HSE06 ΔSCF on r2SCAN+rVV10 geometries predicts that a surface C atom (bonded to 3 H, and to S of the adsorbate; 0.8 Å below the adsorbate-free surface's top heavy atom) beside reacted SO2 (turned into CH3O2S (with CH3 from the slab, on Si)) on α-cristobalite SiO2(101) with OSiMe3 and OH coverages of 2.4 and 2.4 nm⁻² (coverage 0.61 per nm²) (remark: its lab check passed, but had no case like this; one of several forms of this termination; other products may be lower) has a C 1s binding energy (referenced to the vacuum level of the adsorbate-free surface, calibrated to one measured line) of 289.75 eV.

HSE06 ΔSCF on r2SCAN+rVV10 geometries predicts that a C atom (in C12H33HfN4; bonded to 3 H and C; one of 4 alike) of reacted Hf(NEtMe)4 (turned into C12H33HfN4 (with H from the slab, on O)) on amorphous HfO2 bearing 6.7 OH groups per square nanometer (coverage 0.42 per nm²) (remark: its lab check passed, but had no case like this; one small patch, and a learned potential made the glass; other products may be lower) has a C 1s binding energy (referenced to the vacuum level of the adsorbate-free surface, calibrated to one measured line) of 289.37 eV.

r2SCAN ΔSCF on r2SCAN+rVV10 geometries gives a C atom (bonded to 2 H, C and Si) of intact adsorbed Si(nPr)(OMe)3 on clean (0001) surface of ruthenium (coverage 0.63 per nm²) (remark: its lab check passed, but had no case like this) a C 1s core-level binding energy relative to EF (calibrated against one experimental peak) of 284.32 eV.

r2SCAN ΔSCF on r2SCAN+rVV10 geometries gives a C atom (bonded to 3 H and Al; one of 2 alike) of intact adsorbed AlMe2Cl on β-Si3N4(0001) slab terminated by 6.0 OH and 6.0 NH per square nanometer of surface (coverage 0.67 per nm²) (remark: its lab check passed, but had no case like this; the surface is metastable, as it has a lower form; a bond of the surface opens) a C 1s binding energy (referenced to the vacuum level of the adsorbate-free surface, calibrated to one measured line) of 287.93 eV.

r2SCAN ΔSCF on r2SCAN+rVV10 geometries predicts that a C atom (in C4H10AlO2; bonded to 3 H and O) of the adsorbed product of the step O-AlMe(OiPr)* + H2O2 → O-Al(OMe)(OiPr)* + H2O (earlier: AlMe2(OiPr) monomer binds at O-H and loses Me as CH4) on hydroxylated alpha-phase Al2O3 (0001) with 15.3 × 10¹⁴ bridging OH groups per cm² (coverage 0.73 per nm²) (remark: its lab check passed, but had no case like this; the product may have lower forms) has a C 1s binding energy (referenced to the vacuum level of the adsorbate-free surface, calibrated to one measured line) of 290.24 eV.

HSE06 ΔSCF on r2SCAN+rVV10 geometries gives a C atom (bonded to 3 H and Si; one of 3 alike) of intact adsorbed SiHMe3 on monoclinic ZrO2(-111) hydroxylated to 4.5 bridged OH groups/nm² (coverage 0.75 per nm²) (remark: its lab check passed, but had no case like this) a C 1s binding energy (referenced to the vacuum level of the adsorbate-free surface, calibrated to one measured line) of 289.39 eV.